First-principles data

crystal  symmetry  system  method  remark  calculated E_gap [eV]
Cd5 Hg3 Se6 Te2  No. 160  under uniaxial strain of +1.5% in the [11̄00] direction, other dimensions fixed  PBEsol  -  0.0
Ag3 F7 Ti1  No. 160  -  r2SCANh  -  2.9
As2 La2 Ni2 Si1 Sn1  No. 99  -  r2SCAN+SOC  -  0.0
Mg7 Zn1  No. 187  under uniaxial strain of +1% in the [11̄00] direction, other dimensions fixed  r2SCAN  -  0.0
Hf4InC2Sb  P-6m2  at 5 GPa  HSE06  -  0.0
Ag1 Cl6 Fr1 K1 Lu1  No. 216  -  r2SCAN  -  4.1
zinc tungsten oxide (ZnWO₄)  No. 5  -  DD-r2SCANH  -  2.9
Ni4 Pd3 Pt1  No. 139  -  PBEsol+SOC  -  0.0
In1 S1 Sc2  No. 166  -  HSEsol  -  0.0
TiPd3Au2  Cmmm  -  HISS  -  0.0
Cd1 Pb2 S1 Se2  No. 107  -1.6% biaxial strain parallel to (001)  HSE06  doubtful  0.2
Pt1 Si1 Zr1  No. 186  -  HSE06  -  0.0
C₈H₇PO₂  No. 4  -  PBE0+SOC  -  4.2
Hf1 N8 Si5  No. 82  -  SCAN+rVV10  -  3.9
RaMoF6  R-3m  -1% biaxial strain in the (11-20) plane  PBEsol  -  0.0
Al5 Au3  No. 47  -  LDA  -  0.0
HgSnSeTe  Amm2  -  HISS  -  0.0
La6PAs5  C2/m  +1.5% shear strain between [001] and [010]  HSE06  -  0.0
B1 C1 Cu2 In2 Rh4  No. 139  strained +6.75% in shear between [110] and [001]  r2SCAN  -  0.0
Ag2 As2 Ba1 Mg1 O8  No. 147  -  B1WC  -  3.2
Ir7 Pd2  No. 189  -  LDA  -  0.0
Cd3Hg5Te8  R3m  -  r2SCAN  -  0.0
Mg2GeTe4  I-42m  on the lattice of Mg2SiTe4  HSE06  -  1.7
P1 Se2 Te1 Y4  No. 10  -  WC  -  0.0